- rutile CrO2: optB88-vdW total magnetic moment per atom 0.7 μ_B/atom; vs experimental value: saturation moment per atom 0.69 μB (rutile)
- AgI in F-43m, cubic: PBE0 formation enthalpy -0.4 eV atom⁻¹; vs experimental value: formation enthalpy -14.91 kcal/mol (zinc blende (γ))